Calculated properties

Q: What does RPBE//rev-vdW-DF2 give for the reaction Ru(PhEt)(chd)(g) → Ru(s) + 19/2 C(s) + 9/2 CH4(g) (PhEt: ethylbenzene, chd: 1,3-cyclohexadiene) (remark: this method missed its lab check, putting depositions too far uphill)?
A: The electronic reaction energy is -4.70 eV, the reaction free energy with each gas at 1 bar (200 °C) is -7.06 eV, the reaction free energy with each gas at 1 bar (300 °C) is -7.49 eV and the reaction free energy with each gas at 1 bar (400 °C) is -7.91 eV.